Simulation summary

[RPBE] W diffusion along the coincidence interface of Mo(110) with Si-terminated 3C-SiC(111), 6:5 surface unit cells, twist angle 19.5°, in-plane strain in SiC of 2.3% and 0.2% (remark: the same calculation in r2SCAN missed its lab check; an idealized interface): relative stability of substitutional W (energy above the lowest-energy W state there) = 0.00 eV, substitutional tungsten–molybdenum vacancy pair energy relative to the most stable tungsten state there = 1.01 eV, ΔE of the W interstitial or interstitialcy vs. the most stable W configuration there = 1.88 eV
[DFT (PBEsol)] W diffusion along the Σ13 (510)[001] STGB in bcc Mo (remark: the same calculation in r2SCAN missed its lab check): relative stability of substitutional W (energy above the lowest-energy W state there) = 0.00 eV, substitutional tungsten–molybdenum vacancy pair energy relative to the most stable tungsten state there = 1.27 eV, ΔE of the W interstitial or interstitialcy vs. the most stable W configuration there = 1.44 eV